Computed values

Li10SnP2S12 [P42mc]
functional: PBEsol
hole mass (harmonic mean over directions): 2.144 m_e